## MnOsSi [Pnma]
r2SCAN results
D_calc: 10.63 g cm⁻³
energy above the lowest-energy combination of other phases: -37 meV atom⁻¹
cohesive energy (E_coh): 5.73 eV/atom
electronic density of states at the Fermi level N(EF): 0.37 per eV per atom

## RhMgSrH6 [F-43m]
r2SCAN results
D_calc: 4.02 g cm⁻³
energy above the lowest-energy combination of other phases: 98 meV atom⁻¹
cohesive energy (E_coh): 2.95 eV/atom
electronic density of states at the Fermi level N(EF): 0.21 per eV per atom

## RaBaFe2O5 [Immm]
HSE06 results
theoretical smallest direct band-gap energy Eg,dir: 2.17 eV

## CuVO5P [Cc]
r²SCAN+rVV10 results
E_f: -2.17 eV/atom

## Co4CaO5 [Pbcn]
r²SCANh results
theoretical smallest direct band-gap energy Eg,dir: 1.84 eV
D_calc: 4.70 g cm⁻³

## Al3C2N3 [R3m]
PBE results
E_f: -0.25 eV/atom

## K3SeS2 [Immm]
HSE06 results
theoretical smallest direct band-gap energy Eg,dir: 2.40 eV

## Al2Lu2SrO7 [I4/mmm]
r²SCANh results
average volume per atom: 10.8 Å^3/atom

## U3Si5B7 [Pm]
r2SCAN results
theoretical energy gap: 0.00 eV

## LuCs2Cl5 [Fddd]
PBE results
E_f: -2.18 eV/atom

## MgMnSe2 [P2221]
r2SCAN results
magnetic moment: 0.00 μB per atom

## ordered CrTa0.5Nb0.5O4 [Imm2]
HSE06 results
theoretical energy gap: 3.60 eV

## Zn3Na2RbAs3 [P-62m]
r2SCAN results
D_calc: 4.10 g cm⁻³
cohesive energy (E_coh): 2.27 eV/atom

## Cu2BiLaS4 [P2_1]
HSE06 results
theoretical smallest direct band-gap energy Eg,dir: 2.16 eV

## VCrK2Cl6 [I4/m]
r²SCAN+U results
magnetic moment: 0.00 μB per atom

## GaIrLu [Pnma], spin polarisation off
r2SCAN results
D_calc: 13.35 g cm⁻³
cohesive energy (E_coh): 5.72 eV/atom
electronic density of states at the Fermi level N(EF): 0.484 per eV per atom

## SrF2 [P4_2/mnm]
r2SCAN results
E_f: -4.11 eV/atom
measured: SrF2 (Fm-3m): formation enthalpy -1214 kJ/mol (298 K)

## KSbF6 [P4_2/mcm]
PBE results
magnetic moment: 0.00 μB per atom

## Ti3Li3Cl14 [P1]
r²SCAN+U results
D_calc: 2.17 g cm⁻³
energy above the lowest-energy combination of other phases: 21 meV atom⁻¹

## Ti3AlN [Pm-3m]
r2SCAN results
modulus of rigidity (G): 30 GPa
Young modulus: 85 GPa

## Sc3AlO6 [R-3]
r2SCAN results
bulk modulus (K): 194 GPa
modulus of rigidity (G): 95 GPa
Young modulus: 246 GPa

## Na5LiBiAs [P4/nmm]
r²SCAN+rVV10 results
magnetic moment: 0.00 μB per atom

## ScYH2Br4 [Pm]
r²SCAN+rVV10 results
E_f: -1.63 eV/atom

## Zn2P2Se6 [R-3]
DD-RSH-CAM with spin-orbit coupling results
theoretical DD-RSH-CAM minimum direct gap minus fundamental gap: 0.20 eV